r2SCAN-D4/SMD//B3LYP-D4 gives the aqueous-phase reaction of OH⁻ with SiF₃-SiH₂SiH₃ (Si cluster model) that breaks the Si-Si bond (microsolvated by 3 extra waters, 1 mol/L etchant, associative route) (remark: this method missed its lab check; in ωB97M-V/SMD it lies below a neighboring minimum, so is no barrier from that side) a relative Gibbs energy of TS2 (2 H transfers, 25 °C, separated reactants = 0) of 1.3 kJ mol⁻¹.